DFT results

Y3Sc3P2As3Sb (space group Cm) by r2SCAN-L (remark: doubtful: it includes the strain energy of another functional's geometry) => energy relative to the composition-weighted average of Sc6P2As3Sb and Y6P2As3Sb in their C2/m forms 27.20 meV atom⁻¹